According to OFR2, CrFeCoSn [F-43m] (remark: doubtful: the cells may be in different spin or electronic states, so their differences needn't come from the stated change) has a net magnetization of 1.7 Bohr magnetons per atom.
According to PET-MAD-S 1.6 (machine-learned potential), Zn4LiAu2 [R-3m, rhombohedral] has an incompressibility of 64 GPa.
At the LMBJ level, NaKS [P63/mmc, hexagonal] shows a computed band gap of 4.8 eV.
According to PET-OMat-S (machine-learned potential), Li2KSb [Fm-3m, cubic] has a formation energy per atom of -0.5 eV atom⁻¹.
According to HSE06, AgRh2Ge [P4/mmm, tetragonal] has a computed band gap of 0.0 eV.
At the PET-OMat-S+D3(BJ) (machine-learned potential) level, RbKCu2Se2 [P-3m1] (remark: without LO-TO splitting) shows an ω_max(Γ) of 195 cm-1.
At the HSE06 level, RhCu2CsCl6 [R-3, rhombohedral] (at 6 gigapascals) (remark: without LO-TO splitting) shows an ω_max(Γ) of 356 cm-1.
At the PBEsol level, Sn2CaBaTe4 [P2/m, monoclinic] (remark: doubtful) shows a low-frequency dielectric constant of 39.
According to PBEsol+D3, MgCdHgTe3 [P3m1] has a directional harmonic mean hole mass ⟨1/mh*⟩⁻¹ of 0.133 m₀.
According to r2SCAN, Cs3F2Cl [P-3m1, trigonal] has a lowest zone-center optical phonon frequency (negative if imaginary) of 42.25 cm-1, a mean electronic dielectric constant ε∞ of 2.342, a zero-frequency electronic refractive index (directional average) of 1.530 and a Δn (ne − no) of 0.013.
At the r2SCAN level, Ba2SeS2 [Cmc21, orthorhombic] shows a ρ_calc of 4.529 g cm⁻³, a mean nearest-neighbour (NN) spacing of 2.780 Å, a length of lattice vector a of 8.350 Å, a lattice constant b of 8.901 Å, a c of 8.243 Å and a mean nearest-neighbour distance of Se of 2.317 Å.
At the PET-MAD-S 1.6 (machine-learned potential) level, Hg2Cd3S4Te [Imm2, orthorhombic] shows a V/N of 27 A^3/atom.